We ran r2SCAN+rVV10 on a surface Ni atom (bonded to 6 Al and 4 Ni; 0.2 Å below the surface's top heavy atom; one of 8 alike) of clean NiAl(110) and found that its smallest bonded Ni–Al distance is 2.38 Å, its d_max(Ni–Al) is 2.48 Å, its shortest Ni–Ni bond length is 2.79 Å and its maximum Ni–Ni bond length is 2.86 Å.
We ran ωB97M-V/SMD//B3LYP-D4 with 12 explicit outer waters and a learned potential's vibrations on the aqueous conversion of [Hg(C2H5NO2)(OH)(H2O)]⁺ (seesaw, singlet, ligand bound by 1 amine N and 1 carboxyl O, protonated at carboxyl O) to [Hg(C2H5NO2)(OH)]⁺ (T-shaped, singlet, ligand bound by 1 amine N and 1 carboxyl O, protonated at carboxyl O) (balanced by liquid water; ligand, in any protonation state: glycinate) (remark: not checked against measurements; unsure by about 10 kJ/mol) and found that its change in standard Gibbs free energy at 25 °C is 13.0 kJ/mol.
When the reaction O-H* + O-Sn(NMe2)3* → (O)2Sn(NMe2)2* + HNMe2 (later ligand exchange; following O-H* + Sn(NMe2)4 → O-Sn(NMe2)3* + HNMe2; the grafted Sn is bonded to one O and one OH of the surface) on hydroxyl-terminated β-Ga2O3(010), 5.8 terminal OH and 5.8 bridging OH per nm² (A = 1.37 nm² per surface cell) is calculated with r2SCAN+rVV10, the transition-state Bader charge of the reacting Sn atom is 2.36 e and the transition-state Bader charge of the reacting N atom is -1.19 e.
We ran r2SCAN ΔSCF on the O atom (of those within 4 Å) whose 1s level changes most at an O vacancy holding one H (charge -1; with two electrons trapped on metals) in a-In–Ga–Zn–O with cation ratio In:Ga:Zn = 1:3:2 (remark: not checked against measurements; a learned potential made the glass; some sites may ionize in a larger cell; some sites aren't minima in HSE06; some sites include a lasting rearrangement of the glass; most sites are probably less stable than at charge +1) and found that its 1-standard-deviation spread of the O 1s XPS chemical shift over 17 sites is 0.47 eV.
When β-LiAg (Pm-3m) (structure optimized with r2SCAN) is calculated with hybrid DFT (HSE06), the product of bulk resistivity and electron mean free path, ρ₀λ, for constant mean free path is 9.60 ×10⁻¹⁶ Ω m².
We ran r2SCAN+rVV10 on rev-vdW-DF2 geometries on an ordered monolayer of the thiol C12H26S (R-SH → RS* + ½ H2, R = dodecyl) on bare W(110) (remark: not checked against measurements; a small difference, which magnifies errors) and found that its ΔE per added molecule (3.54 → 4.04 molecules/nm², ΔE < 0 favorable) is -3.8 eV and its ΔE per added molecule (4.04 → 4.72 molecules/nm², ΔE < 0 favorable) is -3.5 eV.
When the reaction SiH4* + I* → SiH3* + HI* on Si-terminated ZrSi2(021) (axes c < a < b) is calculated with optB88-vdW//rev-vdW-DF2 (remark: not checked against measurements), the ΔrE for separately adsorbed species is 0.67 eV.
We ran harmonic transition-state theory on optB88-vdW//rev-vdW-DF2 on MoOI2* → MoOI* + I* on the Si-terminated Mo3Si(110) surface (remark: the same calculation in rev-vdW-DF2 missed its lab check on barriers) and found that its log10 of the forward rate constant in s⁻¹ at 200 °C is 9.8, its log10 of the forward rate constant in s⁻¹ at 300 °C is 10.3, its log10 of the forward rate constant in s⁻¹ at 400 °C is 10.6 and its log10(k_rev/s⁻¹) at 300 °C, per site at unit coverages is 12.1.
We ran a mean-field microkinetic model on RPBE//rev-vdW-DF2 (worse than guessing on published processes) on thermal Mo ALD on Mo(110) (MoOF4/purge/AlH3(N(CH3)3)/purge) (doses: 10 Pa for 2 s then 100 Pa for 10 s, with 5 s purges) (remark: this model missed its lab check; some by-products' volatility is assumed; saturation is unsure, as dense layers rebuild the surface; the cycles deposit an excess of the co-reactant's metal, off the film's composition, with solid Mo2C favoured; the co-reactant alone keeps depositing its own metal) and found that its net Mo growth per cycle at 300 °C is 9.8 atoms/nm².
When gaseous AsMe2 (name: dimethylarsenic) is calculated with B2GP-PLYP-D3(BJ)//ωB97X-D3(BJ), the adiabatic IP is 7.83 eV.
We ran hybrid DFT (HSE06) on the (V_Al–Si_Al) defect complex in corundum (Al2O3) (0 charge state, S = 1, near-C1 symmetry) and found that its total net spin on aluminum atoms is -0.03 electrons, its total net spin on oxygen atoms is 2.03 electrons and its total net spin on silicon atoms is 0.00 electrons.
We ran scalar-relativistic r2SCAN on the isolated neutral H–In diatomic system (lowest state identified, spin-unrestricted SCF) and found that its number of excess majority-spin electrons at a distance of 0.25 Å is 2, its number of excess majority-spin electrons at a distance of 0.3 Å is 2, its number of excess majority-spin electrons at a distance of 0.35 Å is 2, its number of excess majority-spin electrons at a distance of 0.4 Å is 2, its number of excess majority-spin electrons at a distance of 0.45 Å is 2 and its number of excess majority-spin electrons at a distance of 0.5 Å is 2.
When Pca2₁ Hf0.5Zr0.5O2 with 3.12% Co on cation sites, compensated by vacancies on 1.56% of O sites (zero external stress, one Zr16Hf15CoO63 SQS supercell, one domain, index 1 for the long axis and 3 for the polar axis, pointing along P relative to fluorite) is calculated with hybrid DFT (HSE06) (remark: not checked against measurements), the stiffness tensor element c44 is 87 GPa, the stiffness tensor element c55 is 78 GPa and the stiffness tensor element c66 is 117 GPa.
When the surface step H2O* + I* → HI* + OH* on the (111) face of nickel is calculated with r2SCAN+rVV10//rev-vdW-DF2 (remark: the same calculation in rev-vdW-DF2 missed its lab check), the activation energy relative to the separately adsorbed reactants is 1.91 eV.
We ran CCSD(T)//ωB97X-D3(BJ) on the reaction B2Cl4(g) → 2 BCl2(g) (parent molecule: diboron tetrachloride) (remark: not checked against measurements) and found that its ΔE_diss(0 K) is 4.31 eV.
When the band of the rock of SnH3 bonded to Ge (2 modes per cell) at the reacting site after the step SnH4(g) → SnH3* + H* (at the two atoms of one dimer (bare Ge and bare Ge)) on otherwise H-terminated Si(001)-2×1 (in-plane cell area of 2.4 nm²) is calculated with r2SCAN+rVV10 (remark: not checked against measurements; this method's intensities are noisy on Si and Ge, and weak ones by twofold or more; the product may have lower forms), the surface-normal component of the infrared intensity per cell is 2.1 km/mol.